Computed values

Calculations on a surface Ru atom (bonded to 9 Ru, and to 2 C and Pt of the adsorbate; 0.2 Å above the adsorbate-free surface's top heavy atom) beside intact adsorbed Pt(MeCp)Me3 on Ru(0001) (clean surface) (adsorbate coverage of 0.99 per nm²) with r2SCAN ΔSCF on r2SCAN+rVV10 geometries (remark: its lab check passed, but had no case like this; partly dissociated, with a bond stretched by over 18%; at best metastable, as a reacted form is lower) yield a binding energy of the Ru 3d5/2 photoemission line (zero at the Fermi level, calibrated using one measured line) of 279.76 eV, a Ru 3d5/2 relative binding energy (substrate line set to zero) of -0.23 eV, an initial-state contribution to the substrate-referenced ruthenium 3d5/2 binding-energy shift of -0.19 eV and a final-state contribution to the Ru 3d5/2 core-level shift relative to the substrate peak of -0.04 eV.
Calculations on the gas-phase dissociation SnEt2 → SnEt + C2H5 with B2GP-PLYP-D3(BJ)//ωB97X-D3(BJ) (remark: not checked against measurements) yield a dissociation energy at 0 K of 2.13 eV.
Calculations on butanethiol adsorbed on Si(110), with one H on each top Si atom (1.25 nm² cell, gas at 10 Pa) with transition-state theory on HSE06-D3(BJ)//r2SCAN+rVV10 (remark: not checked against measurements) yield a log10 of the equilibrium fractional coverage of the molecular (non-dissociated) precursor state at 250 °C, ignoring its reactions of -8.6.
With transition-state theory on ωB97M-V//r2SCAN+rVV10, we obtain for the reaction O-[C8H11O2Si]* + MoO2Cl2 → O-MoOCl2(O[C8H11O2Si])* at a full inhibitor layer of trimethoxy(phenyl)silane (bound by SiPh(OMe)3 + H* → SiC8H11O2* + CH4O; 2.1 per nm²), less one molecule per cell, on amorphous SiO₂ surface with an OH density of 4.1 nm⁻² (1.45 nm² surface unit cell, gas-phase pressure of 10 Pa) (remark: not checked against measurements; one patch of a glass that a learned potential made; the product can fall back, so it assumes a further step that takes 1 s; the reference layer relaxed to a lower form; the slab has a lower form; with estimated vibrations) a lg(r_net / s⁻¹) per site, competing pathways excluded, T = 250 °C of -13.0, a lg(r_net / s⁻¹) per site, competing pathways excluded, T = 400 °C of -13.2 and a lg(r_net / s⁻¹) per site, competing pathways excluded, T = 550 °C of -13.3.
Calculations on the reaction P=O + NH3 → P(NH2)-OH of one molecule with one P=O bond in borophosphosilicate glass with three B and two P to 14 Si (modelled as Si28B6P4O75) (at one 1.45 Å bond picked as typical, with the attacked P bonded to O at 1.45, O at 1.57, O at 1.57 and O at 1.60 Å, and the double bond's O to 1 P) with transition-state theory on r2SCAN+rVV10 (remark: not checked against measurements; the glass is a bond-switching model; other bonds change too; no tunnelling or back reaction) yield a log10 of the reaction rate per bond in s⁻¹ at 400 °C, in equilibrium with the gas at 1 bar of -6.2 and a log10 of the reaction rate per bond in s⁻¹ at 900 °C, in equilibrium with the gas at 1 bar of -1.4.
With rev-vdW-DF2, we obtain for a single Si dopant replacing a host atom 4.4 Å under the Mo(110) surface (remark: this method missed its lab check on pure metals) a Si-for-Mo substitution energy vs. solid silicon and molybdenum of -0.45 eV.
With rev-vdW-DF2//r2SCAN+rVV10, we obtain for SiH₃ on clean Ge(100)-p(2×2) with buckled dimers (intact molecule, surface coverage 0.78 nm^-2) (remark: the same calculation in r2SCAN+rVV10 missed its lab check) an electronic adsorption energy ΔE_ads, exothermic negative of -2.14 eV.
Calculations on CdI2-type vanadium diiodide with optB88-vdW//rev-vdW-DF2 (remark: not checked against measurements; open d shells are described poorly without a U) yield a free energy of formation at 200 °C from solid vanadium and I2 gas at 1 bar, with harmonic phonons of -0.545 eV atom⁻¹, a free energy of formation at 300 °C from solid vanadium and I2 gas at 1 bar, with harmonic phonons of -0.490 eV atom⁻¹ and a free energy of formation at 400 °C from solid vanadium and I2 gas at 1 bar, with harmonic phonons of -0.436 eV atom⁻¹.
Calculations on a Coᵢ center in wurtzite gallium(III) nitride (space group P6₃mc) (charge +2, spin 3/2, about C3v symmetry, nucleus: Ga with 4 N at 1.93 to 2.00 Å, 4.03 Å from the atom with the most spin, mean of 3 alike) with HSE (remark: the isotropic part lacks core polarization) yield an A_iso(⁶⁹Ga) of 23.2 MHz and a ⁶⁹Ga anisotropic hyperfine parameter b (A∥ = a + 2b) of 2.43 MHz.
Calculations on ClF3 adsorbed on amorphous InGaZnO4 with 6.9 OH per nm² (coverage 0.86 per nm², intact) with r2SCAN+rVV10 (remark: one small patch, and a learned potential made the glass; the surface is metastable, as it has a lower form; at best metastable, as a reacted form is lower in r2SCAN+rVV10) yield a q_ads (Bader, net) of -0.27 e and a shift in the local vacuum level above the surface upon adsorption of -0.14 eV.
Calculations on the aqueous cleavage of the Si-O bond of Si(CH3)3-OSi(CH3)2(OSi(CH3)3) by OH⁻ (3 additional explicit H₂O, etchant at 1 mol L⁻¹, associative reaction path) with B3LYP-D4/C-PCM (remark: this method missed its lab check) yield a ΔG(lower → upper point) at T = 25 °C using the barrier-determining pair from ωB97M-V of 105.2 kJ mol⁻¹.
With r2SCAN on HSE06 geometries, we obtain for the (v_Si + v_O) complex in sinoite (disilicon dinitride oxide) (charge 0, spin 1, about C1 symmetry, nucleus: N with 2 Si at 1.65 to 1.66 Å, 3.04 Å from the atom with the most spin) (remark: the ground state is unsure; in a test radical the isotropic part was over 25% off the all-electron value) an isotropic part of the nitrogen-14 hyperfine tensor of 30.9 MHz and a nitrogen-14 anisotropic hyperfine parameter (A∥ − a)/2 of 5.48 MHz.
With BEEF-vdW on rescaled rev-vdW-DF2 geometries, we obtain for O_Si defect 2.8 Å beneath the Si/Ti-terminated (131) surface of C54 TiSi₂ (indexed with a < b < c, O off-site after relaxation) (remark: the same calculation in rev-vdW-DF2 missed its lab check on pure metals) an incorporation energy of O in place of Si (vs. gaseous H₂O less H₂ for O, crystalline Si for the removed atom) of 1.63 eV and a ΔE_seg (this site minus the equivalent site at 4.6 Å depth) of -0.34 eV.
With DD-PBE0 on HSE06 geometries, we obtain for a Fe_Sn center in tetragonal rutile stannic oxide (charge -1, spin 5/2, about D2h symmetry, nucleus: Sn with 6 O at 2.06 to 2.07 Å, 5.86 Å from the atom with the most spin, mean of 4 alike) a spin-up minus spin-down electron count in the atom's Voronoi cell of 0.000 electrons.
Calculations on Al(C2H5)Br2 adsorbed on Al-terminated Al3Ta(110) with rev-vdW-DF2 (remark: this method missed its lab check on binding energies) yield a Gibbs free energy change on adsorption (harmonic) at 200 °C and 10 Pa of -0.77 eV, a Gibbs free energy change on adsorption (harmonic) at 300 °C and 10 Pa of -0.49 eV and a Gibbs free energy change on adsorption (harmonic) at 400 °C and 10 Pa of -0.22 eV.
Calculations on LuPdSn (space group P-62m) (geometry optimized at the r²SCAN level) with r²SCAN yield a ρλ along the a axis at constant λ of 43.3 ×10⁻¹⁶ Ω m², a resistivity–mean free path product for transport along c, constant-λ approximation of 11.0 ×10⁻¹⁶ Ω m² and a resistivity × mean free path (constant MFP, based on direction-averaged conductivity) of 21.8 ×10⁻¹⁶ Ω m².